Computed values

crystal & space group & case & theory & result \\
\hline
Ca$_2$Co$_4$B$_4$ON & Cmmm, orthorhombic & -2.4% axial strain in the [100] direction & CHGNet 0.3.0 (machine-learned potential) & mean atomic volume 10.5 A^3/atom \\
BaAg$_2$GeS$_2$Te$_2$ & C2, monoclinic & - & HSE06 & average Ge-site bond length (2 nearest neighbors) 2.215 Å \\